Simulation summary

| Formula | Symmetry | Theory | Remark | Energy of mixing ΔE_mix (reference states: PtSi and PtGe, both in space group Pnma) [meV per atom] |
|---|---|---|---|---|
| Pt4Si3Ge | Pm | AM05 | doubtful: it includes the strain energy of another functional's geometry | 5.128 |